Calculated properties

## HgMn$_3$STe$_3$ in Amm2, no. 38, lattice parameters set to HgZn$_3$STe$_3$ values
AM05 results
net magnetic moment: 1.8 μB per atom

## awaruite (Ni$_3$Fe), ε$_{biax}$ = +1.2% in the (001) plane
r2SCAN results
net magnetic moment: 1.3 μB per atom
measured: unstrained Ni3Fe (Cu3Au type, Pm-3m): saturation moment per atom 1.2 μB (0 K, ordered state)